- Ca-Sn-Bi compound CaSn$_2$Bi$_2$ [Cmcm], neutral Bi interstitial, supercell size: 30 atoms: r²SCAN mean density of states in a window of roughly ±0.4 eV centred on E$_F$ 0.462 states/eV per atom
- In$_5$P$_2$As$_3$ [I$\bar{4}$m2], (100) surface, film 4.2 angstroms in thickness: HSE ionization potential 5.5 eV
- Ru-Co compound Ru$_2$Co$_3$, (100) surface slab, roughly 11 Å in thickness, a {211} face of the cubic parent, outermost ruthenium substituted with iron: r²SCAN net magnetization 1.7 μB per atom
- YTl$_2$InBr$_6$ (yttrium thallium indium bromide) [R3], Pb incorporated on the In sublattice, 1-in-4 replacement: r²SCAN net magnetic moment of the simulation cell (spin only) 1 μ_B, largest local magnetic moment (spin contribution) 0.355 μ_B